First-principles data

Within PBEsol, MnMo4 [R-3m] (remark: not the ground state) is found to have a volume per atom of 14.5 Å^3/atom.